First-principles data

## (1 0 1)-oriented stannite-type HgCu2GeS4 surface, top layer half a plane of Hg, then S, from the bulk band edges
DFT (r2SCAN) results
electron affinity: 4.65 eV

## chalcopyrite ZnSiP2 (space group I-42d), (001) surface, ending in half a plane of P over ZnSi, from the bulk band edges
DFT (r2SCAN) results
electron affinity: 4.36 eV